Calculated properties

When the gas-phase dissociation NEtMe → CH3CH2NCH2 + H (parent molecule: ethylmethylaminyl radical) is calculated with B2GP-PLYP-D3(BJ)//ωB97X-D3(BJ) (remark: not checked against measurements), the dissociation energy at 0 K is 1.41 eV. We ran r2SCAN-D4//ωB97X-D3(BJ) on the gas-phase dissociation BMe3(NH3) → BMe3 + NH3 (remark: not checked against measurements) and found that its dissociation energy at 0 K is 0.52 eV.